Calculated properties

- LaMnNbO6Sr (P21, #4): r²SCAN, with HSE06's ε∞ highest Γ-point phonon frequency including LO–TO splitting 733 cm-1, static birefringence 0.34
- MoO6V3 (R3, #146): r²SCAN+U+rVV10, with HSE06's ε∞ highest Γ-point phonon frequency including LO–TO splitting 704 cm-1, maximum principal refractive index n_max 2.66